DFT results

wurtzite GaN in P63mc, O on N's site next to a vacancy of N, in its lowest form at each charge
functional: DD-r2SCAN
remark: not checked against measurements
transition level above valence band (+1/0): 2.85 eV
pressure coefficient of the transition level's height above the valence band (+1/0): -3 meV/GPa
pressure coefficient of the transition level's depth below the conduction band (+1/0): 40 meV/GPa

tetragonal lead titanate, Y substitutional on Pb (YPb)
functional: DD-RSH-CAM
remark: this method missed its lab check
transition level above valence band (+1/0): 2.88 eV
transition level below conduction band (+1/0): 1.00 eV

Tl atom dissolved interstitially in amorphous InGaZnO₄, averaged over cells with only the lowest-energy site of each counted
functional: HSE06 on r2SCAN geometries
remark: not checked against measurements; a learned potential made the glass; charge or spin leaves the guest in some cells; an electronic state is unsure; a charge between them is left out, as it didn't stay on the guest
transition level above valence band (+3/+1): 1.54 eV

monoclinic HfO2 in P21/c, N on O's site next to interstitial H, on the O site with 4 Hf neighbours at a mean 2.20 Å, net spin 1 μB at charge -1 and 0 μB at charge -2, in a metastable form at charge -1
functional: r²SCAN
remark: one charge is never the lowest (negative U); the pair isn't bound at some charges; this method missed its lab check
transition level above valence band (-1/-2): 2.13 eV
transition level below conduction band (-1/-2): 2.46 eV

wurtzite AlN in P63mc, K on Al's site, in its lowest form at each charge
functional: r²SCAN
remark: the spin is unsure; not checked against measurements
transition level above valence band (0/-1): 1.19 eV
pressure coefficient of the transition level's height above the valence band (0/-1): 2 meV/GPa
pressure coefficient of the transition level's depth below the conduction band (0/-1): 40 meV/GPa

H adatom adjacent to a vacant Mo site in suspended monolayer 2H-MoS₂
functional: r2SCAN+rVV10 + SOC
remark: such values missed their lab check
transition level above valence band (+1/0): 0.09 eV
transition level below conduction band (+1/0): 1.64 eV
transition level relative to the vacuum level (+1/0): -6.03 eV
transition level above valence band (0/-1): 1.05 eV
transition level below conduction band (0/-1): 0.68 eV
transition level relative to the vacuum level (0/-1): -5.08 eV

indium nitride, S substitutional on N (SN)
functional: r2SCAN with HSE06 band edges + a hydrogenic model with r2SCAN's band mass
remark: an unsure finite-size correction; this method missed its lab check
transition level above valence band (+1/0): 0.67 eV
transition level below conduction band (+1/0): 0.01 eV

adsorbed Cl atom on suspended monolayer SnS with the puckered, black-phosphorus-like structure
functional: rev-vdW-DF2
remark: its spin or shape changed in this method; such values missed their lab check
transition level above valence band (+1/-1): 0.44 eV
transition level below conduction band (+1/-1): 1.06 eV
transition level relative to the vacuum level (+1/-1): -4.35 eV